Simulation summary

crystal; case; functional; remark; Arrhenius Ea of the reaction from the adsorbed state at 250 °C [eV]; log k (base 10, k in s⁻¹) for the surface reaction from the adsorbed state at 250 °C; decadic logarithm of the reverse reaction rate constant, k in s⁻¹, at 250 °C; log10 γ (γ = reaction probability per collision) at 250 °C
amorphous Si3N4 with 4.3 NH2 and 4.3 NH per nm²; reaction N-H* + SnCl4 → N-SnCl3* + HCl, 1.16 nm² cell, gas at 10 Pa; transition-state theory on ωB97M-V//r²SCAN+rVV10; "r2SCAN+rVV10 missed its lab check on sticking probabilities; its edge-sharing tetrahedra may be unusually reactive; one patch of a glass that a learned potential made; the saddle may be that of another motion; the slab has a lower form"; 0.66; 7.1; 13.0; 0.0